| Crystal | Space group | System | Functional | Remark | Result |
|---|---|---|---|---|---|
| γ-Bi2Sn2O7 | - | p-type carriers | r²SCAN with spin–orbit coupling | The holes are so heavy that they may hop rather than move in bands, which the calculation assumes | Seebeck coefficient at 600 K (doping 1e+18 per cm³) 838 μV/K; Seebeck coefficient at 600 K (doping 1e+19 per cm³) 640 μV/K; Seebeck coefficient at 600 K (doping 1e+20 per cm³) 441 μV/K; Seebeck coefficient at 600 K (doping 1e+21 per cm³) 239 μV/K |
| Ba3Bi2O6 | P-1, triclinic | electron transport | HSE06 with spin–orbit coupling | - | Seebeck coefficient at 600 K (doping 1e+18 per cm³) -710 μV/K; Seebeck coefficient at 600 K (doping 1e+19 per cm³) -511 μV/K; Seebeck coefficient at 600 K (doping 1e+20 per cm³) -313 μV/K; Seebeck coefficient at 600 K (doping 1e+21 per cm³) -114 μV/K |
| PbS2 | Pa-3, cubic | electron transport | HSE06 with spin–orbit coupling | - | Seebeck coefficient at 600 K (doping 1e+18 per cm³) -702 μV/K; Seebeck coefficient at 600 K (doping 1e+19 per cm³) -506 μV/K; Seebeck coefficient at 600 K (doping 1e+20 per cm³) -320 μV/K; Seebeck coefficient at 600 K (doping 1e+21 per cm³) -150 μV/K |
| Ge2ON2 | Cmc21, orthorhombic | electron transport | r²SCAN with spin–orbit coupling | - | Seebeck coefficient at 600 K (doping 1e+18 per cm³) -439 μV/K; Seebeck coefficient at 600 K (doping 1e+19 per cm³) -246 μV/K; Seebeck coefficient at 600 K (doping 1e+20 per cm³) -89 μV/K |
| MgCd3Te4 | Amm2 | electrons | HSE06 with spin–orbit coupling | - | Seebeck coefficient at 600 K (doping 1e+18 per cm³) -318 μV/K; Seebeck coefficient at 600 K (doping 1e+19 per cm³) -142 μV/K; Seebeck coefficient at 600 K (doping 1e+20 per cm³) -44 μV/K |
| Nb2Co2GaSb | I-42d | holes | r²SCAN with spin–orbit coupling | The undoped crystal's own electrons and holes change the coefficient by 10 μV/K or more up to 10¹⁹ per cm³ at 900 K, and the second set's often at heavier doping and lower temperature too. Those values hang on the gap, and on giving electrons and holes the same relaxation time. HSE06 gives these bands a gap of 1.22 eV | Seebeck coefficient at 600 K (doping 1e+18 per cm³) 676 μV/K; Seebeck coefficient at 600 K (doping 1e+19 per cm³) 480 μV/K; Seebeck coefficient at 600 K (doping 1e+20 per cm³) 297 μV/K; Seebeck coefficient at 600 K (doping 1e+21 per cm³) 169 μV/K |
| Zn3SeS2 | Cc, monoclinic | p-type carriers | HSE06 with spin–orbit coupling | - | Seebeck coefficient at 600 K (doping 1e+18 per cm³) 643 μV/K; Seebeck coefficient at 600 K (doping 1e+19 per cm³) 446 μV/K; Seebeck coefficient at 600 K (doping 1e+20 per cm³) 258 μV/K; Seebeck coefficient at 600 K (doping 1e+21 per cm³) 110 μV/K |
| Sr3ZnO4 | Cmmm | electrons | r²SCAN with spin–orbit coupling | - | Seebeck coefficient at 600 K (doping 1e+18 per cm³) -447 μV/K; Seebeck coefficient at 600 K (doping 1e+19 per cm³) -253 μV/K; Seebeck coefficient at 600 K (doping 1e+20 per cm³) -94 μV/K |
| Ge8Te7Se | R3m, rhombohedral | electron transport | HSE06 with spin–orbit coupling | - | Seebeck coefficient at 600 K (doping 1e+18 per cm³) -394 μV/K; Seebeck coefficient at 600 K (doping 1e+19 per cm³) -274 μV/K; Seebeck coefficient at 600 K (doping 1e+20 per cm³) -156 μV/K; Seebeck coefficient at 600 K (doping 1e+21 per cm³) -100 μV/K |
| In2Te2Se | Cc, monoclinic | p-type carriers | r²SCAN with spin–orbit coupling | - | Seebeck coefficient at 600 K (doping 1e+18 per cm³) 571 μV/K; Seebeck coefficient at 600 K (doping 1e+19 per cm³) 376 μV/K; Seebeck coefficient at 600 K (doping 1e+20 per cm³) 203 μV/K; Seebeck coefficient at 600 K (doping 1e+21 per cm³) 75 μV/K |
| CaSn2Se3 | Immm, orthorhombic | electron transport | r²SCAN with spin–orbit coupling | The undoped crystal's own electrons and holes change the coefficient by 10 μV/K or more up to 10¹⁸ per cm³ at 600 K and up to 10¹⁹ at 900 K, and the second set's often at heavier doping and lower temperature too. Those values hang on the gap, and on giving electrons and holes the same relaxation time. r2SCAN usually makes a gap too narrow. HSE06 gives these bands a gap of 0.72 eV | Seebeck coefficient at 600 K (doping 1e+18 per cm³) -534 μV/K; Seebeck coefficient at 600 K (doping 1e+19 per cm³) -356 μV/K; Seebeck coefficient at 600 K (doping 1e+20 per cm³) -186 μV/K; Seebeck coefficient at 600 K (doping 1e+21 per cm³) -63 μV/K |
| chalcopyrite LiInSe2 | - | electron transport | HSE06 with spin–orbit coupling | - | Seebeck coefficient at 600 K (doping 1e+18 per cm³) -406 μV/K; Seebeck coefficient at 600 K (doping 1e+19 per cm³) -216 μV/K; Seebeck coefficient at 600 K (doping 1e+20 per cm³) -74 μV/K |
| HgIn4P4S | R3m, rhombohedral | p-type carriers | HSE06 with spin–orbit coupling | - | Seebeck coefficient at 600 K (doping 1e+18 per cm³) 576 μV/K; Seebeck coefficient at 600 K (doping 1e+19 per cm³) 381 μV/K; Seebeck coefficient at 600 K (doping 1e+20 per cm³) 204 μV/K; Seebeck coefficient at 600 K (doping 1e+21 per cm³) 82 μV/K |
| CaGa2O4 | Ama2, orthorhombic | p-type carriers | HSE06 with spin–orbit coupling | - | Seebeck coefficient at 600 K (doping 1e+18 per cm³) 646 μV/K; Seebeck coefficient at 600 K (doping 1e+19 per cm³) 448 μV/K; Seebeck coefficient at 600 K (doping 1e+20 per cm³) 255 μV/K; Seebeck coefficient at 600 K (doping 1e+21 per cm³) 97 μV/K |
| ZnBeO2 | I-42d, tetragonal | p-type carriers | r²SCAN with spin–orbit coupling | - | Seebeck coefficient at 600 K (doping 1e+18 per cm³) 798 μV/K; Seebeck coefficient at 600 K (doping 1e+19 per cm³) 600 μV/K; Seebeck coefficient at 600 K (doping 1e+20 per cm³) 405 μV/K; Seebeck coefficient at 600 K (doping 1e+21 per cm³) 224 μV/K |
| NaErS2 | R-3m, rhombohedral | electron transport | HSE06 hybrid DFT | - | Seebeck coefficient at 600 K (doping 1e+18 per cm³) -620 μV/K; Seebeck coefficient at 600 K (doping 1e+19 per cm³) -422 μV/K; Seebeck coefficient at 600 K (doping 1e+20 per cm³) -230 μV/K; Seebeck coefficient at 600 K (doping 1e+21 per cm³) -80 μV/K |